When the (100) surface of ScAgSn2 [P4/mmm] is calculated with r²SCAN, the γ_surf is 0.70 J m-2.

We ran r²SCAN on the (10-10) surface plane of AlTaHfC [P-6m2, #187] and found that its γ_surf is 2.09 J m-2.

We ran r²SCAN+rVV10 on the (100) surface plane of zinc-blende BiGa [F-43m, #216] and found that its γ_surf is 0.63 J m-2.

We ran r²SCAN on the (11-1) surface plane of SnCrKS4 [Pm, #6] and found that its γ_surf is 0.45 J m-2.

When the (11-21) surface plane of GaFe3Ta2 [P63/mmc, #194] is calculated with r²SCAN, the γ_surf is 2.69 J m-2.

We ran r²SCAN on the (010) surface of Pb4Zr3TiO12 [Pm] and found that its γ_surf is 1.24 J m-2.

We ran r²SCAN on the (01-12) surface plane of MgBaO2 [P3121, #152] and found that its γ_surf is 1.08 J m-2.

We ran r²SCAN+rVV10 on the (0001) surface plane of As2Te2Se [R-3m, #166] and found that its γ_surf is 0.18 J m-2.

We ran r²SCAN on the (132) surface of Hg2ZnSe3 [Imm2] and found that its γ_surf is 0.25 J m-2.

We ran r²SCAN+rVV10 on the (31-1) surface plane of Sn2Mg2As3P [C2, #5] and found that its γ_surf is 0.81 J m-2.

When the (131) surface of Ti3AlO [Cmcm] is calculated with r²SCAN, the γ_surf is 2.02 J m-2.

When the (01-1) surface plane of AlAu4Cu5 [P-1, #2] is calculated with r²SCAN, the γ_surf is 1.24 J m-2.

When the (111) surface of Na3RuH7 [P42/mnm] is calculated with r²SCAN (remark: perhaps lowered by a distortion), the γ_surf is 0.37 J m-2.

When the (001) surface plane of Sb2OS2 [P4/nmm, #129] is calculated with r²SCAN+rVV10, the γ_surf is 0.25 J m-2.

We ran r²SCAN on the (11-20) surface plane of CrMn3Se6 [R-3, #148] and found that its γ_surf is 0.50 J m-2.

When the (10-10) surface of Ca3Au4 [R-3] is calculated with r²SCAN+rVV10, the γ_surf is 0.96 J m-2.

When the (21-34) surface plane of ScBi3Se6 [R-3, #148] is calculated with r²SCAN+rVV10, the γ_surf is 0.47 J m-2.

When the (101) surface plane of ZnPdLaSi2 [I-4m2, #119] is calculated with r²SCAN, the γ_surf is 1.44 J m-2.

When the (010) surface plane of Al2InN3 [Cmc21, #36] is calculated with r²SCAN+rVV10, the γ_surf is 2.23 J m-2.

We ran r²SCAN on the (011) surface of La5Hg2 [C2/c] and found that its γ_surf is 0.84 J m-2.

When the (100) surface plane of In2Ba4O7 [P21/c, #14] is calculated with r²SCAN, the γ_surf is 0.54 J m-2.

When the (0001) surface plane of InGeTe [R-3m, #166] is calculated with r²SCAN+rVV10, the γ_surf is 0.13 J m-2.

When the (11-1) surface plane of GaHg2CuS4 [Cm, #8] is calculated with r²SCAN, the γ_surf is 0.25 J m-2.

When the (100) surface plane of Y4BS3 [Pm-3m, #221] is calculated with r²SCAN, the γ_surf is 0.77 J m-2.

We ran r²SCAN on the (111) surface plane of A15 Ta3Sb and found that its γ_surf is 2.16 J m-2.

When the (011) surface of Tb2ZrSe5 [Pnma] is calculated with r²SCAN, the γ_surf is 0.55 J m-2.

We ran r²SCAN+rVV10 on the (110) surface of Mn3Fe [Immm] and found that its γ_surf is 2.47 J m-2.

We ran r²SCAN+rVV10 on the (0001) surface plane of LiSbTe2 [R-3m, #166] and found that its γ_surf is 0.35 J m-2.

We ran r²SCAN+rVV10 on the (010) surface of CuAlTeSe [Cc] and found that its γ_surf is 0.52 J m-2.

When the (111) surface of Co2ZrAl [Fm-3m] is calculated with r²SCAN, the γ_surf is 2.50 J m-2.

We ran r²SCAN on the (311) surface of Sr6ZrO8 [Fm-3m] (remark: may be polar) and found that its γ_surf is 1.19 J m-2.

We ran r²SCAN on the (11-26) surface plane of Pd3La2Si [R-3m, #166] (remark: perhaps lowered by a distortion) and found that its γ_surf is 0.92 J m-2.